At the PBE level, PbIn4Te3 (space group I4/mcm) shows a V/N of 32.0 Å³/atom.